According to r2SCAN+rVV10, N2O adsorbate on a clean GaN(10-10) substrate (1.01 intact molecules per nm²) has a closest bonding distance of adsorbate O to surface Ga of 1.87 angstrom, a shortest interfacial N–N bond (adsorbate–surface) of 1.45 angstrom, a maximum adsorption-induced N–O bond length change of 0.178 angstrom and a largest change in nitrogen-nitrogen bond length on adsorption of 0.118 angstrom.